- Ru(0001) (clean surface), reaction Ru(acac)3 → Ru(acac)2* + acac* (Ru(acac)3 = tris(acetylacetonato)ruthenium) at a full inhibitor layer of acetic acid (bound by AcOH → C2H3O2* + ½ H2; 7.6 per nm²), lateral cell area 1.57 nm², under 10 Pa of gas: transition-state theory on r2SCAN+rVV10 (remark: not checked against measurements; a surface atom is drawn up, over an unknown barrier; from a constrained structure, not a true saddle; the final products' energy is unknown; with estimated vibrations) log10 of the net rate per site in s⁻¹, ignoring competing reactions (150 °C) -69.2, log10 of the net rate per site in s⁻¹, ignoring competing reactions (250 °C) -57.4, log10 of the net rate per site in s⁻¹, ignoring competing reactions (350 °C) -49.3
- Cu(110) (clean surface), reaction MoO2Cl2 → MoO2Cl* + Cl* at a full inhibitor layer of (dimethylamino)trimethylsilane (bound by SiMe3(NMe2) → SiC5H14N* + ½ H2; 1.9 per nm²), lateral cell area 1.08 nm², under 10 Pa of gas: transition-state theory on r2SCAN+rVV10 (remark: not checked against measurements; from a constrained structure, not a true saddle; the product can fall back, so it assumes a further step that takes 1 s; the top may be a constrained point on the way into the layer; with estimated vibrations) log10 of the net rate per site in s⁻¹, ignoring competing reactions (250 °C) 2.6, log10 of the net rate per site in s⁻¹, ignoring competing reactions (400 °C) 1.9, log10 of the net rate per site in s⁻¹, ignoring competing reactions (550 °C) -0.7
- amorphous HfO2 with 6.7 OH per nm², reaction [C4H10O3Si]H* + HfCl4 → [C4H10O3Si]HfCl3* + HCl at a full inhibitor layer of butyltrihydroxysilane (bound by Si(nBu)(OH)3 + OH* → SiC4H11O3* + H2O; 4.2 per nm²), 1.19 nm² cell, gas at 10 Pa: transition-state theory on HSE06-D3(BJ)//r2SCAN+rVV10 (remark: not checked against measurements; from a constrained structure, not a true saddle; one patch of a glass that a learned potential made; the products lie above the transition state; the reference layer relaxed to a lower form; the separated products may be too high; with estimated vibrations) log10 of the net rate per site in s⁻¹, ignoring competing reactions (150 °C) -1.5, log10 of the net rate per site in s⁻¹, ignoring competing reactions (250 °C) -1.4, log10 of the net rate per site in s⁻¹, ignoring competing reactions (350 °C) -1.4
- clean TiN(100) surface, reaction Co(CO)3(NO) → O* + C3CoNO3* at a full inhibitor layer of aniline (bound by aniline → C6H6N* + ½ H2; 4.5 per nm²), less one molecule per cell,, lateral cell area 1.78 nm², under 10 Pa of gas: transition-state theory on r2SCAN+rVV10 (remark: not checked against measurements; from a constrained structure, not a true saddle; the top may be a constrained point on the way into the layer; with estimated vibrations) log10 of the net rate per site in s⁻¹, ignoring competing reactions (150 °C) 1.8, log10 of the net rate per site in s⁻¹, ignoring competing reactions (250 °C) 1.1, log10 of the net rate per site in s⁻¹, ignoring competing reactions (350 °C) 0.4
- OH-terminated amorphous SiO₂ (4.1 OH nm⁻²), reaction Mo(CO)6 → Mo(CO)5* + CO at a full inhibitor layer of octylphosphonic acid (bound by OctPO3H2 + OH* → PC8H18O3* + H2O; 4.1 per nm²), lateral cell area 1.45 nm², under 10 Pa of gas: transition-state theory on optB88-vdW//r2SCAN+rVV10 (remark: not checked against measurements; from a constrained structure, not a true saddle; one patch of a glass that a learned potential made; the final products' energy is unknown; the slab has a lower form; with estimated vibrations) log10 of the net rate per site in s⁻¹, ignoring competing reactions (150 °C) -67.5, log10 of the net rate per site in s⁻¹, ignoring competing reactions (250 °C) -54.7, log10 of the net rate per site in s⁻¹, ignoring competing reactions (350 °C) -46.0
- bare W(110), reaction [C8H17S]* + HfCp(NMe2)3 → NMe2* + [C8H17S]Hf(C5H5)(NMe2)2 (HfCp(NMe2)3 = (cyclopentadienyl)tris(dimethylamido)hafnium) at a full inhibitor layer of 1-octanethiol (bound by OctSH → C8H17S* + ½ H2; 6.1 per nm²), less one molecule per cell,, 1.48 nm² cell, gas at 10 Pa: transition-state theory on r2SCAN+rVV10 (remark: not checked against measurements; an inhibitor lifts off the surface, over an unknown barrier; from a constrained structure, not a true saddle; the final products' energy is unknown; with estimated vibrations) log10 of the net rate per site in s⁻¹, ignoring competing reactions (150 °C) -77.0, log10 of the net rate per site in s⁻¹, ignoring competing reactions (250 °C) -63.7, log10 of the net rate per site in s⁻¹, ignoring competing reactions (350 °C) -54.6
- a-Si₃N₄ surface bearing 4.3 NH₂ groups and 4.3 NH groups per nm², reaction N-H* + Ru(tmm)(CO)3 → N-Ru(CO)3(tmm·H)* (Ru(tmm)(CO)3 = tricarbonyl(trimethylenemethane)ruthenium) at a full inhibitor layer of pinacolborane (bound by HBpin + H* → BC6H12O2* + H2; 1.7 per nm²), lateral cell area 1.16 nm², under 10 Pa of gas: transition-state theory on rev-vdW-DF2//r2SCAN+rVV10 (remark: not checked against measurements; its edge-sharing tetrahedra may be unusually reactive; one patch of a glass that a learned potential made; the product can fall back, so it assumes a further step that takes 1 s; the slab has a lower form; with estimated vibrations) log10 of the net rate per site in s⁻¹, ignoring competing reactions (150 °C) -19.4, log10 of the net rate per site in s⁻¹, ignoring competing reactions (250 °C) -18.3, log10 of the net rate per site in s⁻¹, ignoring competing reactions (350 °C) -17.5